Computed values

* hexagonal Mn3Ta2Si in No. 194: DFT-PBEsol (remark: without LO-TO splitting) highest zone-center phonon frequency 453 cm-1
* rhombohedral Pt3SrBa3 in No. 148: DFT-PBEsol (remark: without LO-TO splitting) highest zone-center phonon frequency 146 cm-1
* rhombohedral Hf2CSb in No. 166: PET-MAD-S 1.6 (machine-learned potential) (remark: without LO-TO splitting) highest zone-center phonon frequency 555 cm-1
* tetragonal CoRh2Cr in No. 139: PET-OMat-S (machine-learned potential) (remark: without LO-TO splitting) highest zone-center phonon frequency 236 cm-1
* Hf2NiAg3 in P4mm: PET-OMat-S (machine-learned potential) (remark: without LO-TO splitting) highest zone-center phonon frequency 179 cm-1
* hexagonal CuYP in No. 187: DFT-PBEsol (remark: without LO-TO splitting) highest zone-center phonon frequency 363 cm-1
* rhombohedral Sn4Ir3 in No. 166: DFT-PBEsol (remark: without LO-TO splitting) highest zone-center phonon frequency 192 cm-1
* tetragonal BiAlPt2Zr2 in No. 122: PET-OMat-S+D3(BJ) (machine-learned potential) (remark: without LO-TO splitting) highest zone-center phonon frequency 313 cm-1
* orthorhombic CoTiGe in No. 62: PET-OMat-S (machine-learned potential) (remark: without LO-TO splitting) highest zone-center phonon frequency 309 cm-1
* tetragonal CoCaF4 in No. 88: MACE-MPA-0 (machine-learned potential) (remark: without LO-TO splitting) highest zone-center phonon frequency 452 cm-1
* orthorhombic ordered K0.5Li0.5CuCl2 in No. 23: MACE-MPA-0+D3(BJ) (machine-learned potential) (remark: without LO-TO splitting) highest zone-center phonon frequency 368 cm-1
* orthorhombic IrV2Ti in No. 40: DFT-PBEsol (remark: without LO-TO splitting) highest zone-center phonon frequency 366 cm-1
* monoclinic Ni2Pt5Co2Fe in No. 10: DFT-PBEsol (remark: without LO-TO splitting) highest zone-center phonon frequency 257 cm-1
* tetragonal Zn4CoHf5 in No. 123: SevenNet-l3i5 (machine-learned potential) (remark: doubtful: it relaxed to a cell whose proportions differ from the given one's by over 8%; without LO-TO splitting) highest zone-center phonon frequency 172 cm-1
* tetragonal ZnAg4Sc5 in No. 123: PET-OMAD-S (machine-learned potential) (remark: without LO-TO splitting) highest zone-center phonon frequency 214 cm-1
* Y2PtAl in P4/mmm: MACE-MPA-0 (machine-learned potential) (remark: without LO-TO splitting) highest zone-center phonon frequency 215 cm-1